Simulation summary

HISS predicts that oxygen vacancy near the a-ZrO2/a-Al2O3 interface (site with 1 Al and 2 Zr neighbors in amorphous Al2O3, 0.3 Å away from interface 2) (remark: one site in one model; a metastable level in HSE06; the same calculation in HSE06 missed its lab check) has a transition level above valence band of amorphous ZrO2 (+1/0) of 4.04 eV.